CaCu2Zn2 [I4/mmm], Ga incorporated on the Zn sublattice, 1 in every 10 substituted
functional: r²SCAN
lattice constant a: 4.071 Å
lattice constant c: 10.42 Å
mean distance from the doped site to its 4 nearest neighbours: 2.466 Å
change in volume per atom: 0.179 %

RhCo2Ni3Al6 [Amm2]
functional: r²SCAN
lattice constant a: 2.860 Å
lattice constant b: 5.681 Å
lattice constant c: 17.52 Å

SnSi2Ge3 [P21], Nb incorporated on the Sn sublattice, 1 in every 4 substituted
functional: r²SCAN
lattice constant a: 5.797 Å
lattice constant b: 5.676 Å
lattice constant c: 9.001 Å
mean distance from the doped site to its 4 nearest neighbours: 2.556 Å
change in volume per atom: -0.408 %

Hf5ZrVN7 [R3m], C incorporated on the N sublattice (site 5 of 7), x_C = 14.3%
functional: PBEsol
remark: not the ground state; doubtful
lattice constant a: 3.173 Å
lattice constant c: 53.81 Å
mean distance from the doped site to its 6 nearest neighbours: 2.265 Å
change in volume per atom: 1.116 %

Hf4TaSe5Te5 [P3m1]
functional: r2SCAN+D3(BJ)
lattice constant a: 3.807 Å
lattice constant c: 32.61 Å

In7GaAs8 [Cmm2]
functional: r²SCAN
lattice constant a: 8.566 Å
lattice constant b: 17.11 Å
lattice constant c: 6.047 Å

Zn12In [I4/mmm], Ga incorporated on the Zn sublattice (site 3 of 3), x_Ga = 8.33%
functional: r²SCAN
lattice constant a: 8.976 Å
lattice constant c: 5.121 Å
mean distance from the doped site to its 10 nearest neighbours: 2.753 Å
change in volume per atom: 1.713 %

Ti2Cr2C3N [R-3m]
functional: r²SCAN
lattice constant a: 2.947 Å
lattice constant c: 28.77 Å

AuCoO2 [R-3m]
functional: r²SCAN
lattice constant a: 2.883 Å
lattice constant c: 18.25 Å

MgSc6SnN8 [P-42m], C incorporated on the N sublattice (next to 1 Mg and 3 Sc), 1 in every 16 substituted
functional: r²SCAN
lattice constant a: 4.907 Å
lattice constant c: 9.653 Å
mean distance from the doped site to its 4 nearest neighbours: 2.171 Å
change in volume per atom: 0.890 %

Ti2MoCu [Fm-3m]
functional: r²SCAN
lattice constant a: 6.197 Å
density: 7.123 g/cm³
mean distance to the nearest neighbour: 2.683 Å
shortest distance between two atoms: 2.683 Å

InGaAs2 [Amm2]
functional: PBEsol
lattice constant a: 16.56 Å
lattice constant b: 5.494 Å
lattice constant c: 5.563 Å

RaAlSiH [P3m1]
functional: HSE06
lattice constant a: 4.352 Å
lattice constant c: 5.427 Å
density: 5.263 g/cm³
mean distance to the nearest neighbour: 2.157 Å
mean distance from Ra to its 3 nearest neighbours: 2.636 Å

Si2CGe [Pmm2]
functional: r²SCAN
lattice constant a: 3.473 Å
lattice constant b: 3.475 Å
lattice constant c: 15.00 Å

Ti2MoGe6 [C222], Hf incorporated on the Ti sublattice, 1 in every 8 substituted
functional: r²SCAN
lattice constant a: 4.907 Å
lattice constant b: 8.526 Å
lattice constant c: 6.726 Å
mean distance from the doped site to its 10 nearest neighbours: 2.806 Å
change in volume per atom: 1.016 %

CsB2TaO6 [Pmn21], Hf incorporated on the Ta sublattice, 1 in every 4 substituted
functional: r²SCAN
lattice constant a: 7.578 Å
lattice constant b: 4.014 Å
lattice constant c: 9.849 Å
mean distance from the doped site to its 6 nearest neighbours: 2.057 Å
change in volume per atom: 2.405 %

TaW2Mo2Si10 [I4/mmm], Sb substituting for Si (next to 1 Mo, 5 Si and 4 W), 5% Sb
functional: r²SCAN
lattice constant a: 3.244 Å
lattice constant c: 39.71 Å
mean distance from the doped site to its 10 nearest neighbours: 2.715 Å
change in volume per atom: 2.449 %

orthorhombic perovskite lanthanum gallate, P incorporated on the O sublattice (site 2 of 2), 1 in every 24 substituted
functional: r²SCAN
remark: doubtful: the cells may differ in a second way, such as a distortion that only some of them made, so their differences needn't come from the stated change
lattice constant a: 5.559 Å
lattice constant b: 7.902 Å
lattice constant c: 5.598 Å
mean distance from the doped site to its 2 nearest neighbours: 2.233 Å
change in volume per atom: 3.951 %

SbSe2, Bi substituting for Sb in a sheet, 1 in 12
functional: r²SCAN
lattice constant a: 3.879 Å
height between the outermost atoms: 3.334 Å
mean distance from the doped site to its 6 nearest neighbours: 2.913 Å
change in area per atom: 0.901 %

LaIrZn [Pnma]
functional: r²SCAN
lattice constant a: 7.176 Å
lattice constant b: 4.178 Å
lattice constant c: 8.281 Å

Pd2NiZn [Fm-3m], Pt incorporated on the Pd sublattice, 1 in every 16 substituted
functional: r²SCAN
remark: doubtful: the cells may be in different spin or electronic states, so their differences needn't come from the stated change
lattice constant a: 5.992 Å
change in volume per atom: 0.505 %

In2Ga3Al2P7 [R3m], Ge substituting for Al (site 1 of 2), 16.7% Ge
functional: r²SCAN
lattice constant a: 3.960 Å
lattice constant c: 67.77 Å
mean distance from the doped site to its 4 nearest neighbours: 2.443 Å
change in volume per atom: 0.236 %

YAgCu [I4mm]
functional: r²SCAN
lattice constant a: 3.577 Å
lattice constant c: 9.103 Å
density: 7.422 g/cm³
mean distance to the nearest neighbour: 2.878 Å
shortest distance between two atoms: 2.869 Å

Ca2ZnNAs [P21/m]
functional: HSE06
lattice constant a: 6.736 Å
lattice constant b: 3.846 Å
lattice constant c: 8.008 Å
density: 3.933 g/cm³
mean distance to the nearest neighbour: 2.214 Å
β of the conventional cell: 107.4 °

RuAgO4 [C2/c], Co incorporated on the Ru sublattice, 1 in every 4 substituted
functional: r²SCAN
lattice constant a: 7.202 Å
lattice constant b: 11.56 Å
lattice constant c: 5.086 Å
mean distance from the doped site to its 4 nearest neighbours: 1.674 Å
change in volume per atom: -3.396 %

PbTiO3 (lead titanate) [P21/m], Sn incorporated on the Pb sublattice, 1 in every 6 substituted
functional: HSE06
lattice constant a: 6.240 Å
lattice constant b: 3.821 Å
lattice constant c: 6.759 Å
mean distance from the doped site to its 5 nearest neighbours: 2.419 Å
change in volume per atom: -1.109 %

CaScS2 [R-3m], Mg incorporated on the Ca sublattice, 1 in every 7 substituted
functional: r²SCAN
lattice constant a: 3.786 Å
lattice constant c: 19.00 Å
mean distance from the doped site to its 6 nearest neighbours: 2.667 Å
change in volume per atom: -1.526 %

Ti2Co3Ni [R-3m], Ta incorporated on the Ti sublattice, 1 in every 8 substituted
functional: r²SCAN
remark: doubtful: the cells may be in different spin or electronic states, so their differences needn't come from the stated change
lattice constant a: 4.664 Å
lattice constant c: 11.95 Å
mean distance from the doped site to its 16 nearest neighbours: 2.812 Å
change in volume per atom: 4.610 %

BaRh4O8 [R3m]
functional: r²SCAN
lattice constant a: 6.126 Å
lattice constant c: 36.60 Å

Hf4C2SbTe [P-6m2], B incorporated on the C sublattice, 1 in every 8 substituted
functional: r²SCAN
lattice constant a: 3.478 Å
lattice constant c: 13.43 Å
mean distance from the doped site to its 6 nearest neighbours: 2.356 Å
change in volume per atom: 0.744 %

Hf6GaBi2 [P-62m]
functional: r²SCAN
lattice constant a: 7.594 Å
lattice constant c: 3.954 Å

Nb4MoCN4 [P3m1], Ta substituting for Nb (site 2 of 4), 1 in 16
functional: r²SCAN
lattice constant a: 2.945 Å
lattice constant c: 14.35 Å
mean distance from the doped site to its 6 nearest neighbours: 2.211 Å
change in volume per atom: -0.030 %